Simulation summary

CuHfPd(110) slab (I4mm, no. 107), 14.3 Å thick | r2SCAN+SOC | work function 4.42 eV
ClCrCs₂I₅In (I4mm, no. 107) | DFT-LDA (remark: not the ground state; doubtful: it includes the strain energy of another functional's geometry) | energy of mixing from Cs2InCrCl6 and Cs2InCrI6 in the Fm-3m structure 8.236 meV/atom
As₃Ga₃InP (R3m, no. 160), Pb_In center, 1 of 4 replaced | r2SCAN meta-GGA | lattice constant a 4.063 Å | lattice constant c 40.08 Å | mean distance from the doped site to its 4 nearest neighbours 2.680 Å | change in volume per atom 1.586 %
Al₃CuRu₂(010) slab (Cmmm, no. 65), 6.2 Å thick | DFT (PBEsol) | density of states within about 0.2 eV of the Fermi level 0.442 states/eV per atom
AlCu₂Ti (Fm3̄m, no. 225), Hf_Ti center, 1 of 8 replaced | DFT-LDA | substitution energy 0.01 eV
Hf6RuGa2 (P-62m), neutral Hf-on-Ga antisite, 27-atom cell, from the pure elements | PET-OMAD-S (machine-learned potential) | formation energy 1.36 eV
AcSbOSe2 (P4/nmm), sheet, 1 layer | HSE06+D3(BJ) | computed band gap 0.40 eV
Mn4FePtNi4 (P4/m), (110) surface, 14.1 Å film | HSE06 hybrid DFT (remark: doubtful: the cells may differ in a second way, such as a distortion that only some of them made, so their differences needn't come from the stated change) | magnetic moment 2.33 μB/atom
GeSeTe (I212121) | revTPSS | median energy of the optical transitions 3.602 eV
AlAsInSb(100) slab (Pmmn, no. 59), 17.5 Å thick | DFT (PBEsol) | mean distance to the nearest neighbour 2.724 Å | distance between the film's outermost nuclei 15.70 Å | shortest distance between two atoms 2.543 Å
Sc2Cu2Sn (P4/mbm) | DFT (PBEsol) | density of states within about 0.2 eV of the Fermi level 0.475 states/eV per atom
enargite-type Cu₃S₄Sb | optB88-vdW | density of states within about 0.4 eV of the Fermi level 0.275 states/eV per atom
Mo₇Ta (R3̄m, no. 166) | HSE06 hybrid DFT (remark: doubtful: it includes the strain energy of another functional's geometry) | formation energy -0.07 eV/atom
Au₇Cu₂(101̄0) slab (P6̄2m, no. 189), 20.0 Å thick | EAM (force field) | surface energy 1.34 J/m2
CoSi (cobalt monosilicide) (Pnma, no. 62), (100) facet, 10.6 Å thick | DFT-LDA (remark: doubtful: it includes the strain energy of another functional's geometry) | surface energy 3.46 J/m2
GeTa (P2₁3, no. 198), Sn_Ge center, 1 of 16 replaced | rMS-RPBEl (remark: doubtful: it includes the strain energy of another functional's geometry) | substitution energy 0.93 eV
InLaO₄RbTl (P2/m, no. 10) | r2SCAN-L | computed band gap 1.50 eV
CuAg3Cd2Si2S4Te4 (C2) | HSE06 hybrid DFT | energy of mixing from Cu2CdSiS2Te2 and Ag2CdSiS2Te2 in the Fmm2 structure 4.245 meV/atom
CaH₂O₂-II | DFT (PBEsol) | computed widest gap near the Fermi level 4.410 eV | computed gap between filled and empty levels 4.410 eV
In₂IrO₆ (Pnnm, no. 58), Fᵢ⁰ center, 36-atom host supercell | r2SCAN meta-GGA | largest shift of a host atom 2.421 Å
HfO₁₀TiV₄ (Amm2, no. 38), v_O⁰ center (next to 1 Hf and 2 V), 48-atom host supercell | DFT (PBEsol) | largest spin moment on one atom 1.523 μB
HfMn₄Ti (F4̄3m, no. 216), Zr_Ti center, 1 of 4 replaced | PET-OMat-S (machine-learned potential) | substitution energy 0.22 eV
Ca₂CdI₆ (P3̄1m, no. 162), nanosheet, 1-layer slab | DFT-LDA | electron effective mass 0.81 m_e
Br₂Pb₃S₂(110) slab (C2/m, no. 12), 8.0 Å thick | r2SCAN meta-GGA | electron affinity 3.26 eV